Computed values

Formula; Space group; Theory; Remark; Mixing energy relative to Sn₂Si₄C₅Ge and Pb₂Si₄C₅Ge in the Cm structure [meV atom⁻¹]
monoclinic PbSnSi₄C₅Ge; Cm, monoclinic; PET-OMAD-S (machine-learned potential); doubtful: the cell and its end members may not have kept one structure; 42.31